Calculated properties

adsorbed BF3 on Mo(321) by rev-vdW-DF2 -> adsorption-induced change in zero-point energy -0.03 eV, net adsorbate charge (Bader partitioning of the electron density) -0.82 e, ΔΦ upon adsorption (1 adsorbate per 1.11 nm²) 0.31 eV, highest harmonic vibrational frequency of the adsorbate 1040 cm-1
SiCl4/C49-TiSi2(021) (Si-terminated, a < c < b) by rev-vdW-DF2 -> adsorption-induced change in zero-point energy 0.02 eV, net adsorbate charge (Bader partitioning of the electron density) -0.05 e, ΔΦ upon adsorption (1 adsorbate per 1.36 nm²) -0.05 eV, highest harmonic vibrational frequency of the adsorbate 592 cm-1
CH2CCHCCH adsorbed on Ni/Si-terminated NiSi(111) by rev-vdW-DF2 -> adsorption-induced change in zero-point energy 0.11 eV, net adsorbate charge (Bader partitioning of the electron density) -2.56 e, ΔΦ upon adsorption (1 adsorbate per 1.16 nm²) -0.42 eV, highest harmonic vibrational frequency of the adsorbate 3110 cm-1
CH3 adsorbate on the Si termination of TiSi(210) (axis convention b < c < a) by rev-vdW-DF2 -> adsorption-induced change in zero-point energy 0.14 eV, net adsorbate charge (Bader partitioning of the electron density) -0.69 e, ΔΦ upon adsorption (1 adsorbate per 0.97 nm²) -0.43 eV, highest harmonic vibrational frequency of the adsorbate 2965 cm-1